DFT results

PBEsol on HSE06 geometries gives the S-Al pair (S_O–Al_Hf) in monoclinic HfO2 (charge 0, spin 1/2, on the O site with 3 Hf at a mean 2.08 Å, about C1 symmetry, nucleus: S with 1 Al at 2.25 Å, 1 O at 2.28 Å and 3 Hf at 2.56 to 3.02 Å, part of the defect and with the most spin) (remark: this charge is never the stable one) a quadrupole coupling constant (QCC) eQV_zz/h for sulfur-33 of -28.6 MHz and an integrated spin magnetization in the atom's Voronoi volume of 0.439 electrons.